α-Al2O3 in R-3c, substitutional Ir impurity at the Al site, total magnetic moment 2 μB for q = -2 and 1 μB for q = -3 / hybrid DFT (HSE06) (remark: one charge is never the lowest (negative U); the spin is unsure) / mass-weighted displacement ΔQ between the charge states (-2/-3) 11.11 amu^½ Å / largest displacement of an atom between the charge states (-2/-3) 0.74 Å
Mo(NtBu)2(NMe2)2 adsorbed on bare Mo(110), coverage 0.65 per nm², reacted: split into MoC10H24N3 (on Mo) and C2H6N (on Mo), 1 Mo-N bond opened / rev-vdW-DF2 (remark: the same calculation in r2SCAN+rVV10 missed its lab check; other products may be lower) / reactive adsorption energy from the gas (negative if exothermic) -5.27 eV
isolated As⁰–Se⁰ atom pair, lowest-energy electronic solution found, classical scattering integral over the repulsive part of the pair potential, energy as E_CM / scalar-relativistic PBE0 (remark: not checked against measurements) / momentum-transfer cross section (at 100 eV) 4.06 Å² / momentum-transfer cross section (at 300 eV) 2.50 Å² / momentum-transfer cross section (at 1000 eV) 1.39 Å² / momentum-transfer cross section (at 3000 eV) 0.723 Å²
Cu_i in amorphous GeS2, q = -1 e, Fermi level in mid-gap, arithmetic mean over the global-minimum sites of the cells / HSE06 on r2SCAN geometries (remark: not checked against measurements; a learned potential made the glass; the guest binds to a flaw of the glass in some cells) / solution energy (against a free Cu atom) -3.52 eV
gas-phase ligand exchange Ru(C2H5)Cp(CO)2 + AlH3 → RuHCp(CO)2 + AlH2(C2H5) / transition-state theory with Eckart tunneling on ωB97M-V//ωB97X-D3(BJ) (remark: not checked against measurements) / log10 of the rate constant in cm³ molecule⁻¹ s⁻¹ (100 °C, high-pressure limit) -28.0 / log10 of the rate constant in cm³ molecule⁻¹ s⁻¹ (200 °C, high-pressure limit) -25.0 / log10 of the rate constant in cm³ molecule⁻¹ s⁻¹ (300 °C, high-pressure limit) -23.0 / log10 of the rate constant in cm³ molecule⁻¹ s⁻¹ (400 °C, high-pressure limit) -21.6
adatom of H on free-standing monolayer WS2 (2H) under 4% biaxial tension / rev-vdW-DF2 (remark: depends on the cell's size; the same atoms are lower as another defect; not checked against measurements) / binding energy of the free neutral atom to the sheet (positive if bound) 0.80 eV
amorphous InGaZnO4 (cooled at 3 K/ps), Ga atom (bonded to 4 O; 2.80 Å from the defect) at interstitial H (charge -1; as H on metal; nearest metals In at 1.9 Å, In at 2.0 Å, Ga at 2.7 Å, Ga at 2.8 Å and Zn at 3.0 Å) / LAK on r2SCAN geometries (remark: such values missed their lab check; a learned potential made the glass; usually not the lowest form at this charge) / quadrupole coupling C_Q of ⁷¹Ga 22.9 MHz
Si, interstitial Nb, charge +1, spin 1, about C3v symmetry, nucleus: Si with 4 Si at 2.35 to 2.44 Å and 1 Nb at 2.75 Å, 2.75 Å from the atom with the most spin, mean of 3 alike / r2SCAN on HSE06 geometries (remark: sensitive to the k-mesh; the isotropic part lacks core polarization) / isotropic ²⁹Si hyperfine coupling a -8.36 MHz / axial ²⁹Si hyperfine coupling b (A∥ = a + 2b) -7.24 MHz
cubic CoSi2 in Fm-3m, random substitution of cobalt by silicon, Co-site fraction 9%, overall site fraction 2.9/100 / DFT-PBEsol / typical distance from Co to the nearest Co 3.76 Å / typical distance from Co to the nearest Si 2.25 Å / typical distance from Si to the nearest Si 2.60 Å
non-polar orthorhombic (Pbcn) Hf0.5Zr0.5O2 with Ce on 6.25% of the cation sites, stress-free, one quasi-random Hf15Zr15Ce2O64 cell / DFT (r2SCAN) (remark: not checked against measurements) / energy relative to the polar Pca21 phase 47.6 meV per formula unit
Si2ON2 in Cmc21, interstitial K, in the growth that favours it most, with chemical potentials relative to the elements of -0.65 eV for K / r2SCAN with HSE06 band edges (remark: a lower state may be missing; not checked against measurements) / formation energy with Fermi level at valence band top (charge +1) -2.52 eV / formation energy with Fermi level in mid gap 0.78 eV
TaN in P-6m2, free-standing 2.16 nm thick (0001) film, 15 atomic layers, both faces Ta-terminated, 300 K, current along [1-100] / PBEsol on rescaled r2SCAN geometries (remark: not checked against measurements; functionals differ widely on its moments) / ballistic conductance per width 9.02 G₀/nm / ballistic conductance per cross-sectional area 0.324 ×10¹⁵ S/m² / ratio to the bulk's ballistic conductance per area 6.99 / ratio to the bulk's conductivity (at the same constant relaxation time) 6.45
bond scission of adsorbed WO2Br that gives WO2* and Br* on tungsten (110) / RPBE//rev-vdW-DF2 (remark: an earlier saddle may be higher) / activation barrier from the adsorbed reactant 0.59 eV
orthorhombic Rh2Si in Pnma, (111) face, outer planes as cut: Si/Si/Rh/Rh at depths of 0.0/0.2/0.3/0.5 Å, axes: 5.5 × 3.9 × 7.4 Å / r2SCAN+rVV10//rev-vdW-DF2 (remark: not checked against measurements) / work function 4.72 eV
amorphous HfO2 surface bearing 6.7 OH groups per nm², reaction O-H* + Hf(NMe2)4 → O-Hf(NMe2)3* + HNMe2 (Hf(NMe2)4 = tetrakis(dimethylamido)hafnium) at a full inhibitor layer of 2,2,6,6-tetramethyl-3,5-heptanedione (enol) (bound by Hthd + OH* → C11H19O2* + H2O; 1.7 per nm²), lateral cell area: 1.19 nm² / r2SCAN+rVV10 (remark: a surface atom is drawn up, over an unknown barrier; an unconfirmed saddle; one patch of a glass that a learned potential made) / reacting H-N distance at the transition state 1.40 Å / reacting Hf-O distance at the transition state 2.33 Å / reacting O-H distance at the transition state 1.12 Å / reacting Hf-N distance at the transition state 2.24 Å
amorphous In-Ga-Zn oxide (In:Ga:Zn = 4:1:1), In atom (neighbours O at 2.09, 2.10, 2.12, 2.17 and 2.33 Å; nearest metal Ga at 3.14 Å; 2.46 Å from the defect) at an O vacancy (charge +1; the missing O was bonded to 3 In and 2 Zn; nearest metals In at 2.4 Å, Zn at 2.4 Å, In at 2.5 Å, Zn at 2.5 Å and In at 2.6 Å) / HSE06 on r2SCAN geometries (remark: not checked against measurements; a learned potential made the glass; it may ionize in a larger cell; this method's Ga and In couplings were 30 to 70% too small in two measured radicals; the isotropic part lacks core polarization; this form is never the stable one in HSE06) / isotropic ¹¹⁵In hyperfine coupling 191 MHz / principal ¹¹⁵In hyperfine value (smallest in size) 186 MHz / principal ¹¹⁵In hyperfine value (middle in size) 186 MHz / principal ¹¹⁵In hyperfine value (largest in size) 200 MHz
gas-phase reaction [Zn(OtBu)2]2 → 2 Zn(OtBu)2 / a collision-limit estimate on ωB97M-V//PBE0-D3(BJ) (remark: not checked against measurements) / log10 of an upper bound on the high-pressure rate constant in s⁻¹ (200 °C) 0.8 / log10 of an upper bound on the high-pressure rate constant in s⁻¹ (300 °C) 4.3 / log10 of an upper bound on the high-pressure rate constant in s⁻¹ (400 °C) 6.8
isolated Na⁰–Kr⁰ atom pair, lowest state found, E(AB) − E(A) − E(B) / scalar-relativistic MP2 (remark: not checked against measurements) / interaction energy (1.8 Å apart) 4.914 eV / interaction energy (2 Å apart) 2.414 eV / interaction energy (2.2 Å apart) 1.217 eV / interaction energy (2.4 Å apart) 0.645 eV / interaction energy (2.6 Å apart) 0.367 eV / interaction energy (2.8 Å apart) 0.226 eV
ceria (CeO2) in Fm-3m, interstitial Cl / hybrid DFT (HSE06) (remark: a lower state may be missing; a further charge may be stable; this method missed its lab check) / highest stable charge 5 e / lowest stable charge -1 e
cubic IrAl in Pm-3m, neutral Ir monovacancy, Δμ_Ir = 0 relative to the pure element / DFT (r2SCAN) (remark: not checked against measurements; the real crystal is probably full of vacancies, unlike this ideal one) / formation energy 0.67 eV
hydroxylated (101) face of α-cristobalite SiO2 with 4.9 OH nm⁻² present as single silanols, band of the O-H stretch of OH bonded to Hf and Si (one mode per cell) at the reacting site before the step Hf-O-H* + SiCl4 → Hf-O-SiCl3* + HCl (earlier: HfCl4 binds at O-H and loses Cl as HCl, then H2O replaces the grafted group's Cl with OH, releasing HCl (three times)), lateral cell size 1.6 nm² / r2SCAN+rVV10 (remark: such values missed their lab check in r2SCAN+rVV10) / harmonic wavenumber 3693 cm-1 / anharmonic wavenumber (Morse estimate) 3501 cm-1 / harmonic wavenumber with D in place of H 2688 cm-1
Al on Ti's site in a stack of monoclinic HfO2(010) between TiN(001) electrodes with 7.5 more O per nm², in the electrode's outer plane at interface 1, at a site bonded to 5 N + 1 O, 9.4×10¹³ per cm² / hybrid DFT (HSE06) (remark: one site in one model; only its sign was checked against measurements) / shift of the electron barrier (positive if the effective work function rises) 0.07 eV
single hydrogen atom on a perfect, unsupported hexagonal SiO2 double layer, at its landing spot on the sheet / r2SCAN+rVV10 / net spin moment 1 μB
atomic O adsorbed on Ge(111), with one H on each top Ge atom, coverage 0.80 per nm² / rev-vdW-DF2//r2SCAN+rVV10 (remark: not checked against measurements; at best metastable, as a reacted form is lower in r2SCAN+rVV10; a bond of the surface opens) / adsorption energy (negative if bound) -4.72 eV / adsorption energy (against half a free O2 molecule) -1.64 eV
180° domain wall on the (10-10) plane in wurtzite GaN, IDB* (zigzag) inversion domain wall, biaxial strain -4% normal to the polar axis / r2SCAN+rVV10 (remark: this method missed its lab check) / expansion across the wall 4 pm
wurtzite AlN in P63mc, Y on Al's site / r2SCAN with HSE06 band edges + a polaron self-interaction correction (remark: such peaks were too low in GaN) / emission peak if radiative (electron capture at charge +1) 4.46 eV
gas-phase dissociative ionization e⁻ + TeH(OSiMe3) → TeH⁺ + OSiMe3 + 2 e⁻ / r2SCAN-D4//ωB97X-D3(BJ) (remark: not checked against measurements) / thermochemical threshold energy at 0 K 11.51 eV
WO2Cl2 adsorbed on bare Cu(111), coverage 1.14 per nm², intact / r2SCAN+rVV10 (remark: at best metastable, as a reacted form is lower in r2SCAN+rVV10) / shortest bond from adsorbate O to surface Cu 2.08 Å / largest change in W-O bond length on adsorption 0.038 Å / largest change in W-Cl bond length on adsorption 0.004 Å
[Pd(OH)5(H2O)]− in water, octahedrally coordinated, singlet spin state / B3LYP-D4/C-PCM with no outer waters / O-H bond length of the most positive H 0.975 Å / zero-point energy 238.4 kJ/mol / coordination number of Pd 6
addition MoO2Br2(g) + NH3(g) → MoO(NH2)(OH)Br2(g) / PW6B95-D3(BJ)//ωB97X-D3(BJ) (remark: not checked against measurements) / activation enthalpy at 298 K (from separated reactants, singlet path) 96.4 kJ/mol
gas-phase reaction HfCp2Cl2 + Si(OH)(CH3)(OSiH3)2 → Hf(OSi(CH3)(OSiH3)2)CpCl2 + CpH, second reactant: a molecular model of a silanol beside a methyl; surface modeled: a low-k organosilicate / PBE0-D3(BJ)//ωB97X-D3(BJ) (remark: not checked against measurements) / reaction enthalpy at 298 K -23.9 kJ/mol
gaseous W(NtBu), name: (tert-butylimido)tungsten / CCSD(T)//ωB97X-D3(BJ) (remark: not checked against measurements; spin-contaminated) / anion vertical detachment energy 0.79 eV